Calculated properties

isolated Mn(ads) at step B (triangular microfacet) of Cu(111) / r2SCAN+rVV10 (remark: this method missed its lab check on barriers) / terrace hopping barrier, upper terrace: 0.028 eV / diffusion barrier for hopping along the lower step edge: 0.208 eV / activation energy for hopping down over the step edge, starting at the upper edge: 0.529 eV / excess energy of the hop-down transition state over the terrace-hop transition state: 0.520 eV / downhill exchange barrier at the step, from the upper edge: 0.202 eV / Ehrlich-Schwoebel (ES) barrier, exchange mechanism, as descent saddle minus terrace saddle: 0.193 eV
a single Ir adatom at a B step (with a triangular microfacet), with Si in every second site of its edge, of Ir(111) / PBEsol (remark: the same calculation in r2SCAN+rVV10 missed its lab check on barriers; the adatom is metastable, as it's lower once it enters or rearranges the surface; the added element's arrangement is assumed) / terrace hopping barrier, upper terrace: 0.420 eV / diffusion barrier for hopping along the lower step edge: 1.354 eV / activation energy for hopping down over the step edge, starting at the upper edge: 0.654 eV / excess energy of the hop-down transition state over the terrace-hop transition state: -0.618 eV / downhill exchange barrier at the step, from the upper edge: 0.302 eV / Ehrlich-Schwoebel (ES) barrier, exchange mechanism, as descent saddle minus terrace saddle: -0.970 eV
Ti monomer at an A step (square microfacet) on Ru(0001) / RPBE (remark: the same calculation in r2SCAN+rVV10 missed its lab check on barriers) / terrace hopping barrier, upper terrace: 0.324 eV / diffusion barrier for hopping along the lower step edge: 0.601 eV / activation energy for hopping down over the step edge, starting at the upper edge: 0.585 eV / excess energy of the hop-down transition state over the terrace-hop transition state: 0.617 eV / downhill exchange barrier at the step, from the upper edge: 0.330 eV / Ehrlich-Schwoebel (ES) barrier, exchange mechanism, as descent saddle minus terrace saddle: 0.363 eV
single Rh adatom at an A-type step on Rh(111) with 50% Si in the edge row, at every other site / r2SCAN+rVV10 (remark: this method missed its lab check on barriers; the adatom is metastable, as it's lower once it enters or rearranges the surface; the slab's magnetism may be an artefact; the added element's arrangement is assumed) / terrace hopping barrier, upper terrace: 0.119 eV / diffusion barrier for hopping along the lower step edge: 0.864 eV / activation energy for hopping down over the step edge, starting at the upper edge: 0.632 eV / excess energy of the hop-down transition state over the terrace-hop transition state: -0.172 eV / downhill exchange barrier at the step, from the upper edge: 0.069 eV / Ehrlich-Schwoebel (ES) barrier, exchange mechanism, as descent saddle minus terrace saddle: -0.735 eV
single Cu adatom at a densely packed step edge of Mo(110) / r2SCAN+rVV10 (remark: this method missed its lab check on barriers; the slab's magnetism may be an artefact) / terrace hopping barrier, upper terrace: 0.257 eV / diffusion barrier for hopping along the lower step edge: 0.382 eV / activation energy for hopping down over the step edge, starting at the upper edge: 0.562 eV / excess energy of the hop-down transition state over the terrace-hop transition state: 0.415 eV / downhill exchange barrier at the step, from the upper edge: 1.050 eV / Ehrlich-Schwoebel (ES) barrier, exchange mechanism, as descent saddle minus terrace saddle: 0.903 eV
Al monomer at an A step, the kind with square microfacets, on Al(111) / RPBE (remark: the same calculation in r2SCAN+rVV10 missed its lab check on barriers) / terrace hopping barrier, upper terrace: 0.023 eV / diffusion barrier for hopping along the lower step edge: 0.345 eV / activation energy for hopping down over the step edge, starting at the upper edge: 0.370 eV / excess energy of the hop-down transition state over the terrace-hop transition state: 0.298 eV / downhill exchange barrier at the step, from the upper edge: 0.045 eV / Ehrlich-Schwoebel (ES) barrier, exchange mechanism, as descent saddle minus terrace saddle: -0.027 eV
Ru monomer at an A step (square microfacet) on Co(0001) / RPBE (remark: the same calculation in r2SCAN+rVV10 missed its lab check on barriers) / terrace hopping barrier, upper terrace: 0.092 eV / diffusion barrier for hopping along the lower step edge: 0.347 eV / activation energy for hopping down over the step edge, starting at the upper edge: 0.740 eV / excess energy of the hop-down transition state over the terrace-hop transition state: 0.795 eV / downhill exchange barrier at the step, from the upper edge: 0.149 eV / Ehrlich-Schwoebel (ES) barrier, exchange mechanism, as descent saddle minus terrace saddle: 0.204 eV
one adsorbed Au atom at a B-type step (triangular, {111}-like step face) on Au(111) / RPBE (remark: the same calculation in r2SCAN+rVV10 missed its lab check on barriers) / terrace hopping barrier, upper terrace: 0.097 eV / diffusion barrier for hopping along the lower step edge: 0.258 eV / activation energy for hopping down over the step edge, starting at the upper edge: 0.214 eV / excess energy of the hop-down transition state over the terrace-hop transition state: -0.074 eV / downhill exchange barrier at the step, from the upper edge: 0.357 eV / Ehrlich-Schwoebel (ES) barrier, exchange mechanism, as descent saddle minus terrace saddle: 0.069 eV
isolated Cu(ads) at step B (triangular microfacet) of Pt(111) / PBEsol (remark: the same calculation in r2SCAN+rVV10 missed its lab check on barriers) / terrace hopping barrier, upper terrace: 0.179 eV / diffusion barrier for hopping along the lower step edge: 0.323 eV / activation energy for hopping down over the step edge, starting at the upper edge: 0.486 eV / excess energy of the hop-down transition state over the terrace-hop transition state: 0.275 eV / downhill exchange barrier at the step, from the upper edge: 0.858 eV / Ehrlich-Schwoebel (ES) barrier, exchange mechanism, as descent saddle minus terrace saddle: 0.647 eV
single Rh adatom at a densely packed step edge of W(110) / r2SCAN+rVV10 (remark: this method missed its lab check on barriers; the slab's magnetism may be an artefact) / terrace hopping barrier, upper terrace: 0.838 eV / diffusion barrier for hopping along the lower step edge: 0.574 eV / activation energy for hopping down over the step edge, starting at the upper edge: 1.256 eV / excess energy of the hop-down transition state over the terrace-hop transition state: 0.690 eV / downhill exchange barrier at the step, from the upper edge: 1.689 eV / Ehrlich-Schwoebel (ES) barrier, exchange mechanism, as descent saddle minus terrace saddle: 1.123 eV